Compound	Case	Functional	Remark	Result
bare monoclinic HfO2(-111)	C atom (in C4H12NSi; bonded to N and 3 C) of reacted SiH2(NHtBu)2 (split into C4H12NSi (on Hf and O) and C4H10N (on Hf)), coverage 0.76 per nm²	r2SCAN ΔSCF on r2SCAN+rVV10 geometries	not checked against measurements; other products may be lower	core-level C 1s binding-energy shift (relative to C bonded to N and 3 C in gaseous SiH2(NHtBu)2) 0.53 eV; initial-state part of the C 1s shift (relative to C bonded to N and 3 C in gaseous SiH2(NHtBu)2) 1.53 eV; final-state (screening) part of the C 1s shift (relative to C bonded to N and 3 C in gaseous SiH2(NHtBu)2) -1.00 eV
gaseous InCl2(NSi2H6)⁺	doublet, cation of: dichloro(disilylamido)indium	ωB97X-D3(BJ)	the ion is at best metastable	Hirshfeld charge on In 0.79 e; Hirshfeld charge per Cl atom -0.12 e; Hirshfeld charge on the disilylamido ligand 0.46 e; Hirshfeld spin population on the In atom 0.03; Hirshfeld atomic spin population of each Cl 0.00; Hirshfeld spin population on the disilylamido ligand 0.98
ion-pair production in the gas phase (e + BiF5 → BiF4⁺ + F⁻ + e)	-	B2GP-PLYP-D3(BJ)//ωB97X-D3(BJ)	not checked against measurements	thermochemical threshold at 0 K 10.43 eV
amorphous ternary oxide containing indium and gallium in a mole ratio of 3 to 1	In atom (bonded to 4 O; 2.60 Å from the defect) at interstitial H (charge -1; as a hydroxyl; nearest metals In at 2.6 Å, In at 2.8 Å, In at 2.8 Å, In at 2.9 Å and Ga at 3.0 Å)	HSE06 on r2SCAN geometries	such values missed their lab check, which had only other elements; a learned potential made the glass; the structure isn't a minimum in HSE06; it may ionize in a larger cell; metals trap two of the electrons, and in HSE06 such forms are almost never as stable as charge +1; includes a lasting rearrangement of the glass	¹¹⁵In quadrupolar coupling constant C_Q -274 MHz
SnO2 (P42/mnm) doped on the Sn site at an atomic ratio Hf/(Hf+Sn) of 6.25% (1.7×10²¹ cm⁻³)	periodic array of neutral dopants, at the undoped r2SCAN lattice, no spin-orbit coupling	r2SCAN	not checked against measurements	center of the conduction-band Hf d level relative to the valence band edge 4.92 eV; onset of the Hf d band within the conduction band, measured from the valence band top 4.67 eV; upper edge of the Hf d level in the conduction band relative to the VBM 5.38 eV; fractional occupancy f of the Hf d resonance in the conduction band 0.0 %; fraction of the conduction-band Hf d level localized on Hf 38 %
free pair of neutral lithium and manganese atoms	lowest electronic state found, relative to the separate atoms	scalar-relativistic LDA	not checked against measurements	V(r = 0.3 Å) 700.8 eV; V(r = 0.35 Å) 474.8 eV; V(r = 0.4 Å) 333.2 eV; V(r = 0.45 Å) 241.5 eV; V(r = 0.5 Å) 179.9 eV; V(r = 0.6 Å) 105.1 eV
amorphous silicon oxycarbide with 9% C and no H (modelled as Si42C10O64)	one Ne atom, at one cell's lowest site, centred 3.03 Å from the nearest atom of the undisturbed glass, closest contact Ne to O 3.04 Å	r2SCAN on r2SCAN+rVV10 geometries	not checked against measurements; the glass is a bond-switching model	energy of solution from the gas phase (negative if energetically favourable) -0.05 eV
a-InGaZnO4 at a low density of 4.75 g/cm³	O atom (bonded to 2 In and 1 Ga; to 2 In and 2 Ga without the defect; 2.66 Å from the defect) at an O vacancy holding two H (charge +2; as one H on metal and a hydroxyl; the missing O was bonded to 1 In, 1 Ga and 1 Zn; nearest metals Ga at 1.8 Å, In at 2.1 Å, Zn at 2.6 Å, Ga at 3.1 Å and Zn at 3.8 Å)	r2SCAN	such values missed their lab check; a learned potential made the glass	C_Q(¹⁷O) 4.96 MHz; EFG tensor asymmetry 0.56
alpha-CaF2	La-for-Ca substitution (La_Ca), charge +1, atom: Ca with 8 F at 2.31 to 2.40 Å, 3.9 Å from the defect	r2SCAN ΔSCF	such values missed their lab check, which had only other elements	Ca 2p core-level binding energy shift from the defect-free crystal 0.53 eV; Ca 2p BE shift due to initial-state effects, relative to the perfect lattice 0.53 eV; ΔEB(Ca 2p) due to final-state effects (vs. the pristine host) 0.00 eV
reaction Al(acac)(CH3)* → Al(CH3)* + acac* on Mo(321)	acac: acetylacetonate	rev-vdW-DF2	-	r(Al···O) of the scissile bond in the transition structure 2.44 angstrom; absolute value of the transition-state imaginary frequency, frozen slab 101 cm⁻¹; net atomic Bader charges summed over the adsorbate in the transition state -1.41 e; zero-point energy correction to the forward activation energy -0.10 eV
NH3* + O* → NH2* + OH* on Ru(0001) predosed to 7.9 O per nm²	1.02 nm² cell	r2SCAN+rVV10//rev-vdW-DF2	the same calculation in rev-vdW-DF2 missed its lab check on clean surfaces' barriers; no saddle was found on the path	proposed-path E_max relative to infinitely separated product adsorbates 0.54 eV; shift in the gas-referenced energy maximum of the proposed path relative to the clean surface 0.68 eV
Al2SiO5 on GaN(0001)	mean line of the regular Ga atoms inside the GaN in a stack	PBEsol on HSE06 geometries	one small model of the interface	standard deviation of the initial-state Ga 2p core-level shift across atoms 0.05 eV
InMe3 adsorbed on Si(111), with one Cl on each top Si atom	coverage 0.87 per nm², intact	HSE06-D3//r2SCAN+rVV10	not checked against measurements; at best metastable, as a reacted form is lower in r2SCAN+rVV10	adsorption energy, defined as E(adsorbate/surface) − E(surface) − E(free adsorbate) -0.49 eV
a-HfO2 between two TiN(001) contacts (5.2 extra O/nm²)	N atom (bonded to 6 Ti at 2.11 to 2.14 Å; 3.5 Å from the defect's centre; 4.3 Å into the electrode from the electrode's outer plane) at interstitial H (3.2 Å into the electrode from the electrode's outer plane) in a stack	PBEsol ΔSCF on r2SCAN geometries	atoms' shifts narrowly missed their lab check; one small model of the interface; the stack has a lower, rebuilt form	XPS binding-energy shift of N 1s from the same atom's defect-free value -0.05 eV; initial-state contribution to the N 1s core-level shift relative to the same atom without the defect -0.03 eV; final-state contribution to the N 1s core-level shift relative to the same atom without the defect -0.02 eV
rock-salt MgO with 4 Be for Mg in 16 formula units	one quasi-random cell, stress-free, space group P1, pseudocubic axes a ≤ b ≤ c	PBEsol on r2SCAN+rVV10 geometries	not checked against measurements	avg. Be Born effective charge (BEC, aa component) 1.85 e; average Be Born charge Z* parallel to b 1.87 e; mean Born effective charge Z*cc of Be 1.82 e; avg. Mg Born effective charge (BEC, aa component) 1.97 e; average Mg Born charge Z* parallel to b 1.97 e; mean Born effective charge Z*cc of Mg 1.98 e
gaseous Hf(MeCp)Me⁻	doublet, anion of: methyl(methylcyclopentadienyl)hafnium	B2GP-PLYP-D3(BJ)//ωB97X-D3(BJ)	spin-contaminated	electronic energy of the quartet relative to the doublet 0.54 eV